DFT results

Crystal  Case  Functional  ¹¹B isotropic HFCC [MHz]  Dipolar hyperfine coupling T of ¹¹B (A∥ = a$_{iso}$ + 2T) [MHz]  Boron-11 quadrupole coupling constant (QCC) [MHz]  net spin within the atom's Voronoi cell [electrons]
h-boron nitride  v$_\text{B}$, at the measured lattice, charge -2, spin 1/2, about Cs symmetry, nucleus: B with 3 N at 1.44 to 1.46 Å, 3.8 Å from the atom with the most spin, mean of 2 alike  DD-PBE0 on HSE06 geometries  4.72  0.70  3.70  0.003